| Compound | Space group | Case | Theory | Surface energy [J/m²] |
|---|---|---|---|---|
| Hf2ZrB4 | Immm | (010) surface | r2SCAN | 2.1 |